Computed values

- Ni2TaPO7 (Cm): DFT (PBEsol) (remark: not the ground state) formation energy from the elements -1.80 eV per atom
- Fe2Ni2Al (R-3m): DFT (PBEsol) minimum optical phonon frequency ω_min at the Γ point (imaginary modes negative) 171.9 1/cm
- ZnGa2STe2Se (P1): AK13 computed minimum direct band gap 1.942 eV
- AgGaI4 (I-4): SOGGA volume per atom 37.6 Å³ per atom